First-principles data

K2NO8I (I-4m2) by MACE-MPA-0 (machine-learned potential) => average volume per atom 19.6 A^3/atom
Ga2PAs (R3m) by LDA => average volume per atom 20.8 A^3/atom
Cu4OS (P-43m) by PBEsol => average volume per atom 15.6 A^3/atom
GaAl4P5 (Imm2) by MACE-MPA-0+D3(BJ) (machine-learned potential) => average volume per atom 20.2 A^3/atom